First-principles data

r²SCAN gives a zinc atom occupying a silicon lattice site in β-Si3N4 (charge -2) an on-site spring constant k_min of zinc in the most compliant direction of 14.1 eV/Å², a Zn self-force constant in the principal direction of intermediate stiffness of 15.8 eV/Å² and a largest eigenvalue of the on-site force-constant matrix of Zn of 18.9 eV/Å².
HSE predicts that ZnInGaO4 (R3m) (ordered model) has an on-site spring constant k_min of zinc in the most compliant direction of 10.7 eV/Å², a Zn self-force constant in the principal direction of intermediate stiffness of 10.7 eV/Å² and a largest eigenvalue of the on-site force-constant matrix of Zn of 11.0 eV/Å².
r²SCAN predicts that a zinc interstitial in bixbyite In2O3 (charge +2) has an on-site spring constant k_min of zinc in the most compliant direction of 8.3 eV/Å², a Zn self-force constant in the principal direction of intermediate stiffness of 8.3 eV/Å² and a largest eigenvalue of the on-site force-constant matrix of Zn of 9.5 eV/Å².
GGA-PBEsol predicts that a zinc interstitial in AlN (aluminum nitride) (neutral) has an on-site spring constant k_min of zinc in the most compliant direction of 9.2 eV/Å², a Zn self-force constant in the principal direction of intermediate stiffness of 11.2 eV/Å² and a largest eigenvalue of the on-site force-constant matrix of Zn of 25.1 eV/Å².
GGA-PBEsol predicts that a zinc interstitial in α-Al2O3 (charge +2) has an on-site spring constant k_min of zinc in the most compliant direction of 14.1 eV/Å², a Zn self-force constant in the principal direction of intermediate stiffness of 14.1 eV/Å² and a largest eigenvalue of the on-site force-constant matrix of Zn of 28.0 eV/Å².
HSE predicts that a zinc atom occupying a beryllium lattice site in wurtzite BeO (P63mc) (neutral) has an on-site spring constant k_min of zinc in the most compliant direction of 19.0 eV/Å², a Zn self-force constant in the principal direction of intermediate stiffness of 20.1 eV/Å² and a largest eigenvalue of the on-site force-constant matrix of Zn of 20.1 eV/Å².
r²SCAN gives Zn on Zr's site in monoclinic ZrO2 (P21/c) (charge -2) an on-site spring constant k_min of zinc in the most compliant direction of 4.6 eV/Å², a Zn self-force constant in the principal direction of intermediate stiffness of 6.9 eV/Å² and a largest eigenvalue of the on-site force-constant matrix of Zn of 8.9 eV/Å².
HSE predicts that a zinc interstitial in 3C-SiC (F-43m) (charge +2) has an on-site IFC of Zn (isotropic) of 21.9 eV/Å².
HSE predicts that a zinc interstitial in cubic diamond (C) (neutral) (remark: from a small supercell, whose images affect the defect strongly) has an on-site spring constant k_min of zinc in the most compliant direction of 32.8 eV/Å², a Zn self-force constant in the principal direction of intermediate stiffness of 34.7 eV/Å² and a largest eigenvalue of the on-site force-constant matrix of Zn of 55.7 eV/Å².
r²SCAN predicts that a zinc atom occupying a tin lattice site in tetragonal rutile SnO2 (charge -2) has an on-site spring constant k_min of zinc in the most compliant direction of 5.6 eV/Å², a Zn self-force constant in the principal direction of intermediate stiffness of 8.2 eV/Å² and a largest eigenvalue of the on-site force-constant matrix of Zn of 11.7 eV/Å².
r²SCAN predicts that a zinc atom occupying a boron lattice site in cubic BAs (F-43m) (charge -1) has an on-site IFC of Zn (isotropic) of 15.0 eV/Å².
HSE gives Zn on Ga's site in α-Ga2O3 (R-3c) (charge -1) an on-site spring constant k_min of zinc in the most compliant direction of 7.6 eV/Å², a Zn self-force constant in the principal direction of intermediate stiffness of 13.4 eV/Å² and a largest eigenvalue of the on-site force-constant matrix of Zn of 13.4 eV/Å².